Simulation summary

We ran r2SCAN+U on tetragonal KBiV2O6 (potassium bismuth vanadium oxide) in I4mm and found that its ΔEf is -2.19 eV/atom.
When trigonal Li2SiN2 in P-3m1 is calculated with HSE06, the ΔEf is -0.71 eV/atom.
When trigonal Ce2ScCo6 intermetallic in P-3m1 (no spin) is calculated with PBE, the ΔEf is -0.26 eV/atom.
We ran r2SCAN on tetragonal SrCdPF in P4/nmm and found that its ΔEf is -2.02 eV/atom.